According to DFT-PBEsol, AlB3P4 (P-43m) (+1.5% uniaxial strain along [111]) (remark: without LO-TO splitting) has a top optical phonon of 695 cm⁻¹.